First-principles data

Calculations on H atom transfer from adsorbed TiHCl3 to the Al-terminated Al3Ti(110) surface, leaving TiCl3* with rev-vdW-DF2 yield a r(Ti···H) of the scissile bond in the transition structure of 2.96 Å, an abs(ν_imag) at the TS, rigid slab of 533 cm⁻¹, a net adsorbate charge at the transition state from Bader analysis of -1.85 e and a zero-point energy correction to the forward activation energy of -0.09 eV. With rev-vdW-DF2, we obtain for scission of TiHCl3* into TiCl3* and H* on γ-TiAl(110) terminated by Al a r(Ti···H) of the scissile bond in the transition structure of 2.41 Å, an abs(ν_imag) at the TS, rigid slab of 399 cm⁻¹, a net adsorbate charge at the transition state from Bader analysis of -1.79 e and a zero-point energy correction to the forward activation energy of -0.07 eV.